Calculated properties

## orthorhombic Rh₆SnPb (Cmmm)
DFT (r2SCAN) results
average distance d_avg from Pb to the 12 nearest atoms: 2.809 Å

## Ti4PbSiN2 (P2/m)
DFT (r2SCAN) results
remark: doubtful: the cells may differ in a second way, such as a distortion that only some of them made, so their differences needn't come from the stated change
average distance d_avg from Pb to the 12 nearest atoms: 3.008 Å
average distance d_avg from Si to the 12 nearest atoms: 2.980 Å

## orthorhombic BaPb₃Mg₂F₁₂ (Amm2)
hybrid DFT (HSE06) results
average distance d_avg from Pb to the 12 nearest atoms: 2.878 Å